Calculated properties

* ordered Si0.5Ge0.5 in P-6m2: CHGNet 0.3.0 (machine-learned potential) energy relative to the zinc blende structure 2.06 meV/atom
* rock-salt GaAs in Fm-3m: RPA@r²SCAN (remark: doubtful: it includes the strain energy of another functional's geometry) energy relative to the zinc blende structure 403.8 meV/atom
* wurtzite BAs: WC (remark: doubtful: it includes the strain energy of another functional's geometry) energy relative to the zinc blende structure 7.96 meV/atom
* BP in P-6m2: HSE03 (remark: doubtful: it includes the strain energy of another functional's geometry) energy relative to the zinc blende structure 1465 meV/atom
* BeSe in P63/mmc: RPA@r²SCAN energy relative to the zinc blende structure 559.6 meV/atom
* CdSe in P63/mmc: PET-OMat-S (machine-learned potential) energy relative to the zinc blende structure 178.2 meV/atom
* AlSb in P42/mnm: PET-MAD-S 1.6 (machine-learned potential) energy relative to the zinc blende structure 76.85 meV/atom
* rock-salt ZnO: PET-OMAD-S (machine-learned potential) energy relative to the zinc blende structure 105.7 meV/atom
* BeTe in Fm-3m: PET-OMAD-S (machine-learned potential) energy relative to the zinc blende structure 428.3 meV/atom
* NiAs-type AlAs in P63/mmc: GFN1-xTB (tight binding) (remark: doubtful: it relaxed to a cell whose proportions differ from the given one's by over 8%) energy relative to the zinc blende structure -42.12 meV/atom
* InP in P42/mnm: WC (remark: doubtful: it includes the strain energy of another functional's geometry) energy relative to the zinc blende structure 71.10 meV/atom
* NiAs-type MgSe: r2SCAN energy relative to the zinc blende structure 20.73 meV/atom
* rock-salt AlP in Fm-3m: PET-OMat-S (machine-learned potential) energy relative to the zinc blende structure 284.3 meV/atom
* rock-salt GaSb: WC (remark: doubtful: it includes the strain energy of another functional's geometry) energy relative to the zinc blende structure 150.6 meV/atom
* α-HgS: vdW-DF-C09 energy relative to the zinc blende structure -64.46 meV/atom
* GaP in P-6m2: HSE06 (remark: doubtful: it includes the strain energy of another functional's geometry) energy relative to the zinc blende structure 664.3 meV/atom
* ZnSe in P63/mmc: HSE06 (remark: doubtful: it includes the strain energy of another functional's geometry) energy relative to the zinc blende structure 331.3 meV/atom
* rock-salt MgTe: SevenNet-0 (machine-learned potential) energy relative to the zinc blende structure 76.39 meV/atom